Ni8Re (space group I4/mmm)
functional: HSEsol
volume per atom: 11 Å³ per atom

InScSb2Te6 (space group R3m)
functional: SCAN+rVV10
electronic DOS in a window of about ±0.2 eV centered on the Fermi energy: 0.191 states/eV per atom

InSc4YN6 (space group P-3m1)
functional: PBEsol
remark: doubtful
mean clamped-ion dielectric constant: 11.50
isotropically averaged refractive index n(λ → ∞): 3.391

Na3TaSSe3 (space group R3m)
functional: HLE16
CBM effective mass: 3.59 m₀